HISS gives interstitial C near the interface of SiO2 on the polar faces of 4H-SiC (0.6 Å into the amorphous SiO2 from interface 2, the C face, (000-1), of 4H-SiC against SiO2, bonded to 1 C + 2 O at charge +2, bonded to 1 C + 1 H + 1 O + 1 Si at charge -2, Fermi level at the VBM of 4H-SiC, against graphite) (remark: one site in one model; includes a wider rearrangement of the stack; the defect moves or rebonds away from this site; not checked against measurements) a ΔE_f, charge state -2 of 10.03 eV.